[DFT-HSE06] (1 1 0)-oriented BiRu2Sc surface in Fm-3m, t_film = 6.8 Å: calculated electronic band gap = 0.00 eV
[DFT-r2SCAN] AgCuBa2F12 in C2/m: calculated electronic band gap = 0.00 eV